Task: estimate the hybrid DFT (HSE06) result for triclinic MgY₂Zn₂Cd₂ in #2 (ordering with P1̄ symmetry, 43% of pairs unlike).
Answer: theoretical bandgap 0.0 eV

Task: estimate the hybrid DFT (HSE06) result for tetragonal HfVSb in #139 ((110)-plane biaxial strain: +0.5%).
Answer: theoretical bandgap 0.0 eV

Q: What does evGW0@PBEsol give for In7GaSe4S4 in P3m1?
A: The theoretical bandgap is 1.4 eV.

Task: estimate the DFT (PBEsol) result for trigonal Y₂ZrC₃ in #164 (with the lattice vectors of Y₂ZrN₃).
Answer: theoretical bandgap 0.0 eV

Q: What does MVS give for W4CoRhAl6 in P-3m1?
A: The theoretical bandgap is 0.0 eV.

Task: estimate the DFT (r2SCAN) result for monoclinic Cd₃S₂Te in #9.
Answer: theoretical bandgap 1.2 eV

Q: What does HSE06+D3 give for monoclinic TaNbI₆Br₂ in #5?
A: The theoretical bandgap is 0.9 eV.

Task: estimate the hybrid DFT (HSE06) result for monoclinic Ca₂HfSnPN₃ in #6 (remark: doubtful).
Answer: theoretical bandgap 0.3 eV

Task: estimate the hybrid DFT (HSE06) result for triclinic SrAg₂GeS₂Se₂ in #1.
Answer: theoretical bandgap 1.2 eV

Task: estimate the DFT (PBEsol) result for trigonal BaAl₂Hf₂O₈ in #147 (with the lattice vectors of BaAl₂Ti₂O₈).
Answer: theoretical bandgap 4.2 eV

Q: What does hybrid DFT (HSE06) give for tetragonal AlGaTe₂ in #129 (under biaxial strain of -1.5% in the (001) plane, other dimensions fixed)?
A: The theoretical bandgap is 0.0 eV.

Task: estimate the hybrid DFT (HSE06) result for orthorhombic NiCu₅ in #65.
Answer: theoretical bandgap 0.0 eV